Simulation summary

We ran MS2 on double perovskite Sr2CoNbO6 [Fm-3m] (remark: doubtful: it includes the strain energy of another functional's geometry) and found that its formation energy is -2.66 eV atom⁻¹.
We ran DFT (LDA) on PbSn2Se2Te [P3m1] (remark: doubtful: the k-points may have missed a band edge, or a crossing of bands) and found that its calculated smallest valence-to-conduction band gap at the same k-point is 0.414 eV.